| compound | case | method | remark | height of Ru relative to the top atomic plane of the clean surface [Å] | Ru offset from the lattice site [Å] | nearest-neighbor Ru–Si distance [Å] | Bader effective charge of Ru [e] | Δr_max (host atoms) [Å] |
|---|---|---|---|---|---|---|---|---|
| substitutional Ru on the Ti site 4.2 Å below the Si-terminated C49-TiSi2(021) surface | axes a < c < b | rev-vdW-DF2 | the real surface would probably be partly covered by its own adatoms | -4.30 | 0.20 | 2.54 | -0.66 | 0.14 |